| Formula | Symmetry | Theory | Density [g/cc] | Average distance from each atom to its closest neighbor [angstrom] | Length of lattice vector a [angstrom] | Lattice parameter c [angstrom] | Mean bond length between the Pb site and its 6 nearest neighbours [angstrom] |
|---|---|---|---|---|---|---|---|
| Pb₃ZnS₄ | R3̄m, rhombohedral | r²SCAN | 7.118 | 2.841 | 4.041 | 40.34 | 2.954 |